DFT (PBEsol) run on SnGe2SiO8 (space group Cmmm) finished: aggregate shear-wave velocity V_S = 4.654 km/s, elastic Debye temperature θ_D = 723.0 K
PBEsol+SOC run on MnIr3 (space group P4/mmm), +2.25% biaxial strain in the (110) plane (remark: not the ground state) finished: calculated bandgap = 0.0 eV
DFT (PBEsol) run on hexagonal HfTa2V3N6 (space group P-6m2, No. 187) finished: enthalpy of formation = -1.3 eV/atom
hybrid DFT (HSE06) run on Mg3BeSe2Te2 (space group R3m) finished: calculated bandgap = 2.5 eV